Formula	Case	Method	Remark	Initial-state ΔBE(O 1s) vs. the O mean in the defect-free film [eV]	Initial-state ΔBE(O 1s) vs. the same atom without the defect [eV]
non-crystalline InGaZnO₄ formed by cooling at 3 kelvin per picosecond	O atom (bonded to 1 In, 1 Ga and 1 Zn; 2.85 Å from the defect) at interstitial H (charge -1; as H on metal; nearest metals Zn at 1.8 Å, In at 2.0 Å, Zn at 2.1 Å, Ga at 3.1 Å and Ga at 3.4 Å)	r2SCAN meta-GGA	not checked against measurements; a learned potential made the glass; usually not the lowest form at this charge; includes a lasting rearrangement of the glass; without the cell's charged background, about 0.2 eV higher per unit of positive charge; with the core hole its sign may differ	-0.27	0.09